Calculated properties

bare Ir(111) surface relative to amorphous SiO₂ with 4.1 OH nm⁻², initial uptake of RuO4 with no inhibitor, precursor at 10 Pa by transition-state theory on rev-vdW-DF2//r2SCAN+rVV10 (no better than guessing on published processes) (remark: this method missed its lab check on sticking probabilities; first steps on ideal surfaces, not a film's selectivity; one patch of a glass that a learned potential made; the limits are for a further step that takes 1 s or no time; the slab has a lower form; this approach missed its lab check on selectivity; uptake on Ir(111) may be too high) -> lower bound on the base-10 logarithm of the uptake rate on Ir(111) relative to SiO₂ at 150 °C 12.2, lower bound on the base-10 logarithm of the uptake rate on Ir(111) relative to SiO₂ at 250 °C 10.7, lower bound on the base-10 logarithm of the uptake rate on Ir(111) relative to SiO₂ at 350 °C 9.6, upper estimate of log10 of the uptake rate on Ir(111) relative to SiO₂ at 150 °C 24.7, upper estimate of log10 of the uptake rate on Ir(111) relative to SiO₂ at 250 °C 23.1, upper estimate of log10 of the uptake rate on Ir(111) relative to SiO₂ at 350 °C 21.9
SiO2 on the polar faces of GaN, N atom (bonded to 4 Ga at 1.94 to 2.05 Å; 2.0 Å from the defect's centre; 1.2 Å into the GaN from the interface at the Ga face (0001) of GaN) at a Ga dangling bond (backed by three N) (charge 0; spin moment 1 μB; 0.6 Å into the GaN from the interface at the Ga face (0001) of GaN) in a stack by PBEsol ΔSCF on HSE06 geometries (remark: atoms' shifts narrowly missed their lab check; one small model of the interface) -> ΔE_B^initial(N 1s) vs. the same atom without the defect 0.12 eV, final-state contribution to the N 1s core-level shift relative to the same atom without the defect -0.16 eV
CH₃CH₂I adsorbed on the Mo(110) surface by RPBE//rev-vdW-DF2 (remark: the same calculation in rev-vdW-DF2 missed its lab check on binding energies) -> free energy of adsorption with harmonic vibrational contributions at 200 °C and 10 Pa 0.64 eV, free energy of adsorption with harmonic vibrational contributions at 300 °C and 10 Pa 0.89 eV, free energy of adsorption with harmonic vibrational contributions at 400 °C and 10 Pa 1.12 eV
gas-phase dissociative ionization e⁻ + AlH2(iPr) → AlH(iPr) + H⁺ + 2 e⁻ by CCSD(T)//ωB97X-D3(BJ) (remark: not checked against measurements) -> thermochemical threshold at 0 K 17.18 eV